Within derived from r²SCAN and from the RPA on the volume (on r²SCAN's orbitals), silver thioaluminate (AgAlS₂) (P3m1, No. 156) is found to have a shrinkage by the RPA of 0.3 %.
Within r²SCAN+U, Li₃Cr₂P₂O₈F₂ (P1̄, No. 2) is found to have a shear modulus of 54 GPa and a Young's modulus of 134 GPa.
Mg₃O₅H₄ (P3̄m1, No. 164) was studied in r²SCAN+rVV10, where its density equals 2.66 g/cm³, its energy above competing phases equals 17 meV/atom and its cohesive energy equals 4.50 eV/atom.
Within r2SCAN, Mn₂Sc (Cmcm, No. 63) is found to have a volume of 16.7 Å³ per atom.
When ZrO2 (P21/c) is measured, the formation enthalpy is -1100.6 kJ/mol (baddeleyite). baddeleyite (zirconium(IV) oxide) was studied in the RPA on formation and cohesion (on r²SCAN's orbitals) (remark: from hcp Zr), where its formation energy by the RPA equals -3.69 eV per atom.
GaBeCuSe₃ (Cm, No. 8) (compare: mixture) was studied in LDA, where its volume in LDA equals 19.22 Å³ per atom and its formation energy in LDA equals -0.551 eV per atom.
Within HSE06, RbSbS₃ (P2₁, No. 4) is found to have a computed least direct gap of 2.53 eV and a computed band gap with spin-orbit coupling of 2.44 eV.
Within r2SCAN, ZnCd₂S₃ (Cmc2₁, No. 36) is found to have a volume of 23.3 Å³ per atom.